According to PBE, a (211)-oriented surface of NbRe in Pm-3m, no. 221 has a work function Φ of 4.01 eV.
According to r²SCAN+rVV10, a (001)-oriented surface of LaZrBi in I4/mmm, no. 139 has a work function Φ of 2.46 eV.
According to r²SCAN, a (111)-oriented surface of AcNiGe₂ in Pmmn, no. 59 (spin polarisation off) has a work function Φ of 3.37 eV.
According to r²SCAN, a (100)-oriented surface of ThRhC₂ in Amm2, no. 38 has a work function Φ of 3.09 eV.